{"compound": "NbTcTe", "space_group": "F4̄3m", "method": "r2SCAN", "shear modulus [GPa]": 64, "Young's modulus [GPa]": 171}
{"compound": "Ta₄CN₃(202̄3) surface", "space_group": "P6₃/mmc", "method": "PBEsol", "surface energy [J/m²]": 3.1}
{"compound": "SrPtO₃", "space_group": "Pnma", "method": "r2SCAN", "shear modulus [GPa]": 68, "Young's modulus [GPa]": 181}
{"compound": "Nb₂Cr₃Ni₇P₁₁S₂(0001) surface", "space_group": "P3m1", "method": "r2SCAN", "surface energy [J/m²]": 0.1}
{"compound": "CrCo₇As₂₄", "space_group": "R3̄", "method": "r2SCAN", "remark": "the magnetic order is undecided", "net magnetic moment [μB per atom]": 0.0}
{"compound": "alpha-stannous oxide", "space_group": "P4/nmm", "method": "the study of doping limits (r²SCAN+rVV10, against HSE06's band edges)", "n-type doping limit below the conduction-band bottom [eV]": -0.64, "p-type doping limit above the valence-band top [eV]": -0.62, "lower doping limit [eV]": -0.64}
{"compound": "RbBa₆SrBi₃Te₃", "space_group": "R3", "method": "r²SCAN+rVV10", "formation energy [eV per atom]": -1.5}
{"compound": "NaPrTe2", "space_group": "I4/mcm", "method": "G₀W₀@r²SCAN", "remark": "4f levels left out", "calculated band gap by G0W0 [eV]": 0.64}